Sr2LuFeO6 (Fm-3m, cubic) was studied in vdW-DF2 (remark: not the ground state), where its largest spin moment on one atom equals 2.296 μB.

CsKNa2Te2 (P4mm, tetragonal) was studied in PET-OMAD-S+D3(BJ) (machine-learned potential), where its elastic constant C44 equals 6.14 GPa, its Poisson's ratio (Hill average) equals 0.310, its longitudinal speed of sound in a polycrystal equals 2.841 km/s, its transverse speed of sound in a polycrystal equals 1.491 km/s and its elastic Debye temperature equals 152.8 K.

K3RbAg2Bi2 (Pm) was studied in PBEsol, where its bulk modulus equals 17 GPa.

RbKCaSnO4 (P2/m, monoclinic) (+1.5% biaxial strain parallel to (001)) was studied in PBEsol, where its lowest optical phonon at the zone centre (negative if imaginary) equals 68.72 cm⁻¹, its mean electronic relative permittivity equals 3.769 and its long-wavelength refractive index (mean over directions) equals 1.942.

Within optB88-vdW, SrRu2GeP (I4mm, tetragonal) is found to have a formation energy of -0.7 eV/atom.

Within r²SCAN, Sn3Ge3Se4Te2 (Cm) is found to have a shear modulus (Hill average) of 17.96 GPa, a Young's modulus (Hill average) of 44.90 GPa, a Poisson's ratio (Hill average) of 0.250, a longitudinal speed of sound in a polycrystal of 3.068 km/s, a transverse speed of sound in a polycrystal of 1.772 km/s and an elastic Debye temperature of 193.6 K.

Ca2Au (Cmce, orthorhombic) was studied in rev-vdW-DF2, where its density of states within about 0.2 eV of the Fermi level equals 0.803 states/eV per atom.

Ba2PoTe (P4/mmm, tetragonal) was studied in r²SCAN, where its density equals 5.586 g/cm³, its mean distance to the nearest neighbour equals 3.568 Å, its mean distance from Po to its 6 nearest neighbours equals 3.568 Å and its mean distance from Te to its 6 nearest neighbours equals 3.568 Å.

Within M06-SX, NaZnSeH (R-3m) is found to have a calculated band gap of 3.7 eV.

Within r²SCAN, SrAlF6 (Fm-3m, cubic) (+2.4% biaxial strain parallel to (001)) is found to have a volume of 19 Å³/atom.

Ag2Sb (Fm-3m, cubic) was studied in PBEsol, where its calculated band gap equals 0.0 eV.

GaAl5P6 (P-4m2, tetragonal) was studied in M08-SO, where its calculated smallest direct gap equals 4.132 eV.